Calculated properties

According to DFT-r2SCAN, K$_{2}$CoH$_{7}$ [P6$_{3}$mc] has a density ρ of 2.02 g/cm³, an energy above the convex hull of competing phases of 10 meV/atom and an E$_{coh}$ of 2.50 eV/atom. At the DFT-r2SCAN level, trigonal kalsilite (KAlSiO$_{4}$) shows a density ρ of 2.61 g/cm³, an energy above the convex hull of competing phases of -53 meV/atom and an E$_{coh}$ of 5.95 eV/atom. As measured, KAlSiO4 (kaliophilite) has a density of 2.61 g/cm³ (printed as specific gravity).